According to r2SCAN, I9 Ni2 Pt1 [P3] (remark: doubtful: it includes the strain energy of another functional's geometry) has a PtI3–NiI3 mixing energy (P321 endmembers as reference) of -20.49 meV/atom.